DFT results

AlClI2(ads) → AlI2(ads) + Cl(ads) on Al-terminated NiAl(100) | harmonic transition-state theory on rev-vdW-DF2 (remark: this method missed its lab check on barriers) | log10(kf/s⁻¹) at 200 °C 10.0 | log10(kf/s⁻¹) at 300 °C 10.5 | log10(kf/s⁻¹) at 400 °C 10.9 | log10 γ at 300 °C, γ = reaction probability per gas-surface collision 0.0
reaction SiH3N(CH3)2* → SiH2N(CH3)2* + H* on Si-terminated IrSi(011) (axes b < a < c) precovered with 2.5 CH2CHCH2 per nm², 1.57 nm² cell | harmonic transition-state theory on optB88-vdW//rev-vdW-DF2 (remark: the same calculation in rev-vdW-DF2 missed its lab check on clean surfaces' barriers; the layer rearranges into a higher form than its reference, and a lower one may exist; it may split as it lands; may be too fast, as any rise to the separated fragments isn't counted) | log10(kf/s⁻¹) at 200 °C 10.9 | log10(kf/s⁻¹) at 300 °C 11.1 | log10(kf/s⁻¹) at 400 °C 11.3
bond-breaking step CHCC* → CH* + C2* on η2-CuAl(001) (b < c < a) terminated in Al/Cu | harmonic transition-state theory on optB88-vdW//rev-vdW-DF2 (remark: the same calculation in rev-vdW-DF2 missed its lab check on barriers; the surface itself rearranges; a much lower path may exist) | log10(kf/s⁻¹) at 200 °C -6.8 | log10(kf/s⁻¹) at 300 °C -3.3 | log10(kf/s⁻¹) at 400 °C -0.9 | log10 kb (s⁻¹ per site, unit coverages) at 300 °C 0.5
elementary step CHCNH2* → CHCNH* + H* at the Co/Si-terminated (110) surface of CoSi2 | harmonic transition-state theory on r2SCAN+rVV10//rev-vdW-DF2 (remark: the same calculation in rev-vdW-DF2 missed its lab check on barriers) | log10(kf/s⁻¹) at 200 °C -1.9 | log10(kf/s⁻¹) at 300 °C 0.6 | log10(kf/s⁻¹) at 400 °C 2.4 | log10 kb (s⁻¹ per site, unit coverages) at 300 °C 3.0 | log10 γ at 300 °C, γ = reaction probability per gas-surface collision 0.0
CH3CO* → CH3* + CO* on Ir(100) | harmonic transition-state theory on rev-vdW-DF2 (remark: this method missed its lab check on barriers) | log10(kf/s⁻¹) at 200 °C 0.0 | log10(kf/s⁻¹) at 300 °C 2.3 | log10(kf/s⁻¹) at 400 °C 4.0 | log10 kb (s⁻¹ per site, unit coverages) at 300 °C -3.4
reaction Ti(CH3)2Cp2* → Ti(CH3)2(Cp)* + (Cp)* on N/Ti-terminated TiN(100) | harmonic transition-state theory on optB88-vdW//rev-vdW-DF2 (remark: the same calculation in rev-vdW-DF2 missed its lab check on barriers; DFT didn't follow the whole path) | log10(kf/s⁻¹) at 200 °C 0.9 | log10(kf/s⁻¹) at 300 °C 3.0 | log10(kf/s⁻¹) at 400 °C 4.5 | log10 kb (s⁻¹ per site, unit coverages) at 300 °C -7.5 | log10 γ at 300 °C, γ = reaction probability per gas-surface collision -5.4
reaction MoH2Cp2* → MoHCp2* + H* on Mo/Si-terminated tetragonal MoSi2(110) | harmonic transition-state theory on RPBE//rev-vdW-DF2 | log10(kf/s⁻¹) at 200 °C 9.7 | log10(kf/s⁻¹) at 300 °C 10.3 | log10(kf/s⁻¹) at 400 °C 10.8 | log10 kb (s⁻¹ per site, unit coverages) at 300 °C 12.4 | log10 γ at 300 °C, γ = reaction probability per gas-surface collision -0.3
H abstraction, Mo((CH3)3CN)2(N(CH3)2)2(ads) → Mo(CH3C(CH2)(CH3)N)((CH3)3CN)(N(CH3)2)2(ads) + H(ads), on Mo(110) with 14.3 Al atoms/nm² preadsorbed, 1.75 nm² cell | harmonic transition-state theory on optB88-vdW//rev-vdW-DF2 (remark: the same calculation in rev-vdW-DF2 missed its lab check on clean surfaces' barriers; may be too fast, as any rise to the separated fragments isn't counted) | log10(kf/s⁻¹) at 200 °C 0.5 | log10(kf/s⁻¹) at 300 °C 2.6 | log10(kf/s⁻¹) at 400 °C 4.1 | log10 γ at 300 °C, γ = reaction probability per gas-surface collision -2.6
elementary step SiH3CH3* → CH3* + SiH3* on the Ni/Si termination of NiSi(111) in the presence of 2.6 preadsorbed Si atoms/nm², 1.16 nm² cell | harmonic transition-state theory on optB88-vdW//rev-vdW-DF2 (remark: the same calculation in rev-vdW-DF2 missed its lab check on clean surfaces' barriers) | log10(kf/s⁻¹) at 200 °C -5.9 | log10(kf/s⁻¹) at 300 °C -3.2 | log10(kf/s⁻¹) at 400 °C -1.2 | log10 kb (s⁻¹ per site, unit coverages) at 300 °C -9.1 | log10 γ at 300 °C, γ = reaction probability per gas-surface collision -14.6
reaction RhCp(CO)2* → Rh(CO)2* + (Cp)* on Rh(100) | harmonic transition-state theory on optB88-vdW//rev-vdW-DF2 (remark: the same calculation in rev-vdW-DF2 missed its lab check on barriers; an adsorbate's ring lies on the surface, and has nearly left its metal) | log10(kf/s⁻¹) at 200 °C 11.3 | log10(kf/s⁻¹) at 300 °C 11.6 | log10(kf/s⁻¹) at 400 °C 11.9
reaction Al(acac)(CH3)* → Al(CH3)* + acac* on Al/Cu-terminated θ-CuAl2(101), acac: acetylacetonate | harmonic transition-state theory on r2SCAN+rVV10//rev-vdW-DF2 (remark: the same calculation in rev-vdW-DF2 missed its lab check on barriers; a much lower path may exist; DFT didn't follow the whole path) | log10(kf/s⁻¹) at 200 °C -0.5 | log10(kf/s⁻¹) at 300 °C 2.2 | log10(kf/s⁻¹) at 400 °C 4.2 | log10 kb (s⁻¹ per site, unit coverages) at 300 °C 6.2
elementary step Hf(NH3)I* → Hf(NH2)I* + H* at the Hf/N-terminated (100) surface of HfN | harmonic transition-state theory on RPBE//rev-vdW-DF2 (remark: the barrier may be too low, as DFT didn't follow the whole path) | log10(kf/s⁻¹) at 200 °C 8.8 | log10(kf/s⁻¹) at 300 °C 9.4 | log10(kf/s⁻¹) at 400 °C 9.8 | log10 kb (s⁻¹ per site, unit coverages) at 300 °C -4.1
the reaction SiCl* → Cl* + Si* on Ru/Si-terminated CsCl-type RuSi(110) precovered with 6.2 P per nm², 0.97 nm² cell | harmonic transition-state theory on rev-vdW-DF2 (remark: this method missed its lab check on clean surfaces' barriers; the barrier may be too high, as the path starts above the reactants' lowest state; the surface itself rearranges) | log10(kf/s⁻¹) at 200 °C 5.6 | log10(kf/s⁻¹) at 300 °C 6.9 | log10(kf/s⁻¹) at 400 °C 7.8
elementary step SiH3N(C(CH3)(NCH(CH3)2))(CH(CH3)2)* → SiH3* + iPr-AMD* over Co(0001), iPr-amd: N,N'-diisopropylacetamidinate | harmonic transition-state theory on optB88-vdW//rev-vdW-DF2 (remark: the same calculation in rev-vdW-DF2 missed its lab check on barriers; a lower, chelated state may have been missed; the path may rise further; it probably has a faster way to split; only an estimate, as no saddle converged; further bonds break past the saddle) | log10(kf/s⁻¹) at 200 °C 7.9 | log10(kf/s⁻¹) at 300 °C 8.4 | log10(kf/s⁻¹) at 400 °C 8.8
C2H5* → CH3CH* + H* on C-precovered, Al-terminated Al3Ti(110) (10.7 C/nm²), 1.4 nm² cell | harmonic transition-state theory on optB88-vdW//rev-vdW-DF2 (remark: the same calculation in rev-vdW-DF2 missed its lab check on clean surfaces' barriers; the surface itself rearranges; the layer rearranges into a lower form than its reference; the layer has a lower arrangement that the search missed; the barrier may be too high, as the path starts above the reactants' lowest state; counts from the reactant's rearranged layer; the top may be too high, as its layer is in a higher form than the reactant's; may include a further rebuilding of the surface) | log10(kf/s⁻¹) at 200 °C -6.0 | log10(kf/s⁻¹) at 300 °C -2.8 | log10(kf/s⁻¹) at 400 °C -0.5
reaction SiH3N(CH3)2* → SiH2N(CH3)2* + H* on Si-terminated C54-TiSi2(111) precovered with 3.9 (Cp) per nm², 1.82 nm² cell | harmonic transition-state theory on optB88-vdW//rev-vdW-DF2 (remark: the same calculation in rev-vdW-DF2 missed its lab check on clean surfaces' barriers; it may split as it lands; the layer has a lower arrangement that the search missed; getting through the layer probably has a higher barrier; may be too fast, as any rise to the separated fragments isn't counted) | log10(kf/s⁻¹) at 200 °C 2.3 | log10(kf/s⁻¹) at 300 °C 3.6 | log10(kf/s⁻¹) at 400 °C 4.6
dissociation of adsorbed NiCl into adsorbed Ni and Cl on Al-terminated Ni2Al3(10-11) | harmonic transition-state theory on RPBE//rev-vdW-DF2 | log10(kf/s⁻¹) at 200 °C 8.9 | log10(kf/s⁻¹) at 300 °C 9.5 | log10(kf/s⁻¹) at 400 °C 10.0 | log10 kb (s⁻¹ per site, unit coverages) at 300 °C 10.5
reaction Sc(N(CH3)2)3* → Sc(CH3NCH2)(N(CH3)2)2* + H* on Al/Sc-terminated Al3Sc(111) precovered with 10.3 Sc per nm², 2.03 nm² cell | harmonic transition-state theory on r2SCAN+rVV10//rev-vdW-DF2 (remark: the same calculation in rev-vdW-DF2 missed its lab check on clean surfaces' barriers; may include the slab's own magnetism; the program warned about an electronic state; may be too fast, as any rise to the separated fragments isn't counted) | log10(kf/s⁻¹) at 200 °C 8.4 | log10(kf/s⁻¹) at 300 °C 9.1 | log10(kf/s⁻¹) at 400 °C 9.7 | log10 γ at 300 °C, γ = reaction probability per gas-surface collision 0.0
reaction HfCp2* → Hf(Cp)* + (Cp)* on Si-terminated HfSi(210) (axes b < c < a) | harmonic transition-state theory on rev-vdW-DF2 (remark: this method missed its lab check on barriers; DFT didn't follow the whole path) | log10(kf/s⁻¹) at 200 °C 6.7 | log10(kf/s⁻¹) at 300 °C 7.9 | log10(kf/s⁻¹) at 400 °C 8.7 | log10 kb (s⁻¹ per site, unit coverages) at 300 °C 5.2
reaction HCl* → Cl* + H* on Si-terminated MnP-type RhSi(011) (axes b < a < c) precovered with 8.8 Cl per nm², 1.58 nm² cell | harmonic transition-state theory on RPBE//rev-vdW-DF2 (remark: the saddle has no imaginary mode on a rigid slab; the reactant is unbound in this method, so this means little) | log10(kf/s⁻¹) at 200 °C 6.7 | log10(kf/s⁻¹) at 300 °C 7.7 | log10(kf/s⁻¹) at 400 °C 8.5
reaction Ru(C2H5)Cp(CO)2* + H* → Ru(C2H5)(CO)2* + CpH* on Ru(10-15) precovered with 11.8 H per nm², 1.69 nm² cell | harmonic transition-state theory on RPBE//rev-vdW-DF2 (remark: only an estimate, as no saddle converged; may be too fast, as any rise to the separated fragments isn't counted) | log10 of the site-normalized forward rate constant in s⁻¹ at unit coverages, 200 °C -8.7 | log10 of the site-normalized forward rate constant in s⁻¹ at unit coverages, 300 °C -4.6 | log10 of the site-normalized forward rate constant in s⁻¹ at unit coverages, 400 °C -1.7
reaction Al(CH3)2Cl* → Al(CH3)Cl* + CH3* on Al-terminated RuAl(100) precovered with 1.9 PF3 per nm², 1.07 nm² cell | harmonic transition-state theory on r2SCAN+rVV10//rev-vdW-DF2 (remark: the same calculation in rev-vdW-DF2 missed its lab check on clean surfaces' barriers; an adsorbed state may be short-lived; the surface itself rearranges; may be too fast, as any rise to the separated fragments isn't counted) | log10(kf/s⁻¹) at 200 °C 4.7 | log10(kf/s⁻¹) at 300 °C 6.3 | log10(kf/s⁻¹) at 400 °C 7.4
reaction Al(C2H5)* → Al* + C2H5* on Al-terminated D023-ZrAl3(110) | harmonic transition-state theory on RPBE//rev-vdW-DF2 | log10(kf/s⁻¹) at 200 °C 3.2 | log10(kf/s⁻¹) at 300 °C 4.8 | log10(kf/s⁻¹) at 400 °C 6.0 | log10 kb (s⁻¹ per site, unit coverages) at 300 °C 6.2
reaction O2* → 2 O* on Si-terminated ZrSi2(021) (axes c < a < b) | harmonic transition-state theory on r2SCAN+rVV10//rev-vdW-DF2 (remark: the same calculation in rev-vdW-DF2 missed its lab check on barriers; it probably has a faster way to split; the saddle is mainly another motion than the bond's breaking) | log10(kf/s⁻¹) at 200 °C 11.6 | log10(kf/s⁻¹) at 300 °C 11.8 | log10(kf/s⁻¹) at 400 °C 11.9 | log10 kb (s⁻¹ per site, unit coverages) at 300 °C -32.2 | log10 γ at 300 °C, γ = reaction probability per gas-surface collision 0.0